First-principles data

Formula & Space group & Case & Functional & Remark & Result \\
\hline
YZr3(10-11) surface & P63/mmc, no. 194 & film 7.7 angstroms in thickness & MGGAC & - & work function 3.42 eV \\
Co4PdAl5 & P4/mmm & - & MACE-MPA-0 (machine-learned potential) & without LO-TO splitting & highest zone-center phonon 363 cm⁻¹ \\
SrSc2TiO6 & Pmn21 & neutral O vacancy (site 1 of 4), 40-atom cell, from the pure elements & DFT-HSE06 & - & formation energy 5.62 eV \\
Pd2AuAgSn4 & P-3m1, no. 164 & neutral gold vacancy (VAu), 32-atom simulation cell & DFT-r2SCAN & - & mean outward shift of the defect site's first shell of neighbours -0.078 Å; largest shift of a host atom 0.096 Å \\
Sr4Po3S & Pm-3m, no. 221 & - & DFT-PBEsol & - & bulk modulus 35 GPa \\
InBi2Te4 & R-3m & sheet, 1 layer & r2SCAN+D3(BJ) & - & density of states within about 0.2 eV of the Fermi level 0.474 states/eV per atom \\
HfAuIn & P-6m2 & - & DFT-PBEsol & - & volume 19.5 Å³ per atom \\
Ge2Si & C2 & (100) surface, 8.3 Å film, hydrogen-capped & HISS & - & calculated band gap 2.63 eV \\